First-principles data

| formula | system | theory | result |
|---|---|---|---|
| zinc-blende SiC | Al–vacancy complex (AlSi–VC), 3C polytype, charge 0, spin 1/2, about Cs symmetry, nucleus: C with 4 Si at 1.86 to 1.89 Å, 4.88 Å from the atom with the most spin, mean of 2 alike | HSE06 | A<sub>iso</sub>(¹³C) 24.4 MHz; ¹³C anisotropic hyperfine parameter b (A∥ = a + 2b) 3.53 MHz; N↑ − N↓ in the atom's Voronoi cell 0.037 electrons; s-orbital spin population in the atom's PAW sphere 0.004 electrons; p-projected spin magnetization within the atom's PAW sphere 0.018 electrons |
| diamond (C) | Ge–O complex (GeC–OC), charge +1, spin 1/2, about Cs symmetry, nucleus: C with 4 C at 1.50 to 1.55 Å, 1.5 Å from the atom with the most spin | PBEsol on HSE06 geometries | A<sub>iso</sub>(¹³C) -16.2 MHz; ¹³C anisotropic hyperfine parameter b (A∥ = a + 2b) -1.05 MHz; N↑ − N↓ in the atom's Voronoi cell 0.001 electrons |